At the r2SCAN meta-GGA level, tetragonal SrNiGe3 in #107 shows a resistivity at 300 K (a) of 18 μΩ cm and a resistivity at 300 K (c) of 28 μΩ cm.
According to r2SCAN+rVV10, triclinic MgAl2Te2Se2 in #1 has a vibrational free energy (50 K) of 34 meV/atom, a vibrational free energy (100 K) of 29 meV/atom, a vibrational free energy (200 K) of 9 meV/atom, a vibrational free energy (298 K) of -22 meV/atom, a vibrational free energy (600 K) of -158 meV/atom and a vibrational free energy (1000 K) of -397 meV/atom.
According to r2SCAN meta-GGA, SrGeO3 in C2/c has a highest polar longitudinal frequency of 888 cm-1.
At the r2SCAN + SOC level, negative charge carriers (e⁻) in rhombohedral Rh3InSnSe2 in #166 (remark: The undoped crystal's own electrons and holes change the coefficient by 10 μV/K or more up to 10²¹ per cm³ at 300 K, up to 10²¹ at 600 K and up to 10²¹ at 900 K, and the second set's often at heavier doping and lower temperature too. Those values hang on the overlap, and on giving electrons and holes the same relaxation time. r2SCAN can close a real gap. HSE06 gives these bands no gap) shows a highest power factor over relaxation time (300 K) of 4.7 ×10¹⁰ W/(m K² s), a highest power factor over relaxation time (600 K) of 12 ×10¹⁰ W/(m K² s) and a highest power factor over relaxation time (900 K) of 11 ×10¹⁰ W/(m K² s).